{"compound": "Sr3InO", "space_group": "P63/mmc", "method": "r2SCAN+rVV10", "density of states at the Fermi energy [per eV per atom]": 0.41}
{"compound": "monoclinic KAgPuBr₅", "space_group": "C2/c, No. 15", "method": "r2SCAN+rVV10", "cell volume per atom [A^3/atom]": 34.2}
{"compound": "rhombohedral BiMgO₃", "space_group": "R3̄, No. 148", "method": "r²SCAN", "dNN(Mg–O) [angstrom]": 2.03, "dNN(Bi–O) [angstrom]": 2.12}
{"compound": "tetragonal RuPdAl₂", "space_group": "P4/mmm, No. 123", "method": "r²SCAN", "electric field gradient (EFG) Vzz at ruthenium nuclei [×10²¹ V/m²]": 0.01, "electric field gradient (EFG) Vzz at palladium nuclei [×10²¹ V/m²]": 6.65, "electric field gradient asymmetry η at the palladium nucleus": 0.00, "Pd NQCC (absolute value) [MHz]": 106, "Pd NQR frequency ν_NQR (highest line) [MHz]": 31.8, "electric field gradient (EFG) Vzz at aluminum nuclei [×10²¹ V/m²]": 1.37}
{"compound": "monoclinic NH₄HCO₂", "space_group": "Pc, No. 7", "method": "r2SCAN+rVV10", "hole effective mass mh* at 8° from [001] [mₑ]": 2.1, "m*h,b [mₑ]": 2.1, "hole mass 8° off the bc-plane normal [mₑ]": 18}
{"compound": "ThAs8O18", "space_group": "C2/c", "method": "r²SCAN", "electric field gradient (EFG) Vzz at thorium nuclei [×10²¹ V/m²]": -9.97, "electric field gradient asymmetry η at the thorium nucleus": 0.40, "Th NQCC (absolute value) [MHz]": 750, "Th NQR frequency ν_NQR (highest line) [MHz]": 218}
{"compound": "Ta3Ru5", "space_group": "Pbam", "method": "r²SCAN", "bare conduction-electron plasma energy Ep [eV]": 3.35, "smallest principal value of unscreened ħω_p [eV]": 2.73, "lowest plasmon energy [eV]": 11.29, "solar absorptance at zero transmittance [%]": 43, "visible light transmission (VLT) through a 10 nm film [%]": 14, "bandwidth of hyperbolic dispersion [eV]": 0.00}
{"compound": "tetragonal Ca₂Ag₃ZnGa₄", "space_group": "P4̄m2, No. 115", "method": "r²SCAN", "dNN(Ag–Ga) [angstrom]": 2.54, "dNN(Zn–Ga) [angstrom]": 2.59, "dNN(Ca–Ga) [angstrom]": 3.26}
{"compound": "monoclinic CaV₂TeO₈", "space_group": "C2/m, No. 12", "method": "r²SCAN", "electron effective mass m* [mₑ]": 1.30}
{"compound": "orthorhombic CuHfTiS₄", "space_group": "Imma, No. 74", "method": "r²SCAN", "density of states at the Fermi energy including spin-orbit interaction [per eV per atom]": 0.33, "atomization energy per atom with SOC [eV per atom]": 5.20}
{"compound": "orthorhombic Ti₂RhIr", "space_group": "Cmcm, No. 63", "method": "r²SCAN", "ε″ (interband, 3 eV)": 26, "ε″ (interband, 5 eV)": 14}
{"compound": "tetragonal Rh₂VAl", "space_group": "I4/mmm, No. 139", "method": "r²SCAN", "formation energy from the elements [eV per atom]": -0.76}